NbAs (P63mc)
functional: PBE
ρ: 6.667 g/cc
average nearest-neighbor distance: 2.529 Å
a: 3.399 Å
unit-cell parameter c: 8.356 Å
minimum distance from Nb to any other atom: 2.529 Å
measured: NbAs (tetragonal, I41md): density = 7.93 g/cm³

CdCoO2 (#123)
functional: PBE
remark: not the ground state
ρ: 7.093 g/cc
average nearest-neighbor distance: 2.253 Å
a: 3.187 Å
unit-cell parameter c: 4.688 Å
average distance from the Co site to its 6 nearest neighbors: 2.283 Å